DFT results

Compound, Space group, System, Method, Remark, Result
ZrHfO4, "Pc, No. 7", "F_{O}–Al_{Hf} center, polar orthorhombic phase, Hf and Zr in alternate (001) planes, charge -1, spin 1/2, on the O site with 2 Hf and 1 Zr at a mean 2.11 Å, about C1 symmetry, nucleus: Zr with 7 O at 2.07 to 2.26 Å, 3.52 Å from the atom with the most spin", PBEsol on HSE06 geometries, "hardly checked against measurements for such a metal; much of the isotropic part may be the PAW potential's error; the isotropic part is numerically unsure by about 3 MHz; the orbital term is left out, and may be large; the isotropic part lacks core polarization", a_iso(⁹¹Zr) -15.4 MHz
Al(hfac)I adsorbed on Al/Cu-terminated η2-CuAl(001) (axes b < c < a), -, hfac: hexafluoroacetylacetonate, rev-vdW-DF2, -, smallest bond length between Al of the adsorbate and Cu of the surface 2.35 Å; shortest bond from adsorbate Al to surface Al 2.88 Å; smallest bond length between O of the adsorbate and Al of the surface 1.92 Å; smallest bond length between C of the adsorbate and Al of the surface 2.17 Å; internal Al-I bond length of the adsorbate 2.50 Å; largest Al-O bond length inside the adsorbate 1.89 Å
monoclinic ZrO2, -, "Mg_{Zr}–C_{O} center, charge -1, spin 1/2, on the O site with 3 Zr at a mean 2.09 Å, about C1 symmetry, nucleus: O with 3 Zr at 2.04 to 2.13 Å, 2.81 Å from the atom with the most spin", r²SCAN on HSE06 geometries, this charge is never the stable one; in a test radical the isotropic part was over 25% off the all-electron value, Fermi contact hyperfine coupling a_iso of ¹⁷O -4.61 MHz; anisotropic part b of the ¹⁷O hyperfine interaction (A∥ = a_iso + 2b) -1.49 MHz
amorphous Ga-Zn-O with Ga:Zn = 2:1, -, "Ga atom (with a share of the trapped electrons; neighbours O at 1.85, 1.88 and 1.97 Å; nearest metal Ga at 2.65 Å; 1.42 Å from the defect) at an O vacancy (charge 0; the missing O was bonded to 2 Ga and 1 Zn; nearest metals Ga at 1.4 Å, Ga at 1.5 Å, Zn at 2.1 Å, Zn at 3.1 Å and Ga at 3.1 Å)", HSE06 on r²SCAN geometries, such values missed their lab check; a learned potential made the glass, C_Q(⁷¹Ga) 22.4 MHz; asymmetry parameter η of the electric field gradient tensor 0.18